Calculated properties

Within r2SCAN, rhombohedral Cu<sub>3</sub>Ti<sub>3</sub>S<sub>8</sub> (R-3m, #166) is found to have a mean discharge potential against lithium with a lower cut-off of 0.05 V of 1.37 V, a lithium storage capacity with a lower cutoff voltage of 0.05 V of 726 mAh/g and a ΔV/V<sub>0</sub> after Li uptake to a lower cutoff of 0.05 V of 83 %.

Within r2SCAN, Mn2NbS6 (C2/m) is found to have a mean discharge potential against lithium with a lower cut-off of 0.05 V of 1.58 V, a lithium storage capacity with a lower cutoff voltage of 0.05 V of 814 mAh/g and a ΔV/V<sub>0</sub> after Li uptake to a lower cutoff of 0.05 V of 78 %.

trigonal MoNiP<sub>8</sub> (P-31c, #163) was studied in r2SCAN, where its mean discharge potential against lithium with a lower cut-off of 0.05 V equals 0.93 V, its lithium storage capacity with a lower cutoff voltage of 0.05 V equals 1598 mAh/g and its ΔV/V<sub>0</sub> after Li uptake to a lower cutoff of 0.05 V equals 235 %.

cubic CuS<sub>2</sub> (Pa-3, #205) was studied in r2SCAN, where its mean discharge potential against lithium with a lower cut-off of 0.05 V equals 1.90 V, its lithium storage capacity with a lower cutoff voltage of 0.05 V equals 945 mAh/g and its ΔV/V<sub>0</sub> after Li uptake to a lower cutoff of 0.05 V equals 131 %.

Within r2SCAN, Ni5O6 (C2/m) is found to have a mean discharge potential against lithium with a lower cut-off of 0.05 V of 1.92 V, a lithium storage capacity with a lower cutoff voltage of 0.05 V of 826 mAh/g and a ΔV/V<sub>0</sub> after Li uptake to a lower cutoff of 0.05 V of 88 %.

Within r2SCAN+rVV10, CuCo2S4 (Fd-3m) is found to have a mean discharge potential against lithium with a lower cut-off of 0.05 V of 1.80 V, a lithium storage capacity with a lower cutoff voltage of 0.05 V of 692 mAh/g and a ΔV/V<sub>0</sub> after Li uptake to a lower cutoff of 0.05 V of 108 %.

orthorhombic TaMnP (Pnma, #62) was studied in r2SCAN, where its mean discharge potential against lithium with a lower cut-off of 0.05 V equals 0.37 V, its lithium storage capacity with a lower cutoff voltage of 0.05 V equals 301 mAh/g and its ΔV/V<sub>0</sub> after Li uptake to a lower cutoff of 0.05 V equals 118 %.

Co5O8 (F-43m) was studied in r2SCAN, where its mean discharge potential against lithium with a lower cut-off of 0.05 V equals 1.93 V, its lithium storage capacity with a lower cutoff voltage of 0.05 V equals 1015 mAh/g and its ΔV/V<sub>0</sub> after Li uptake to a lower cutoff of 0.05 V equals 96 %.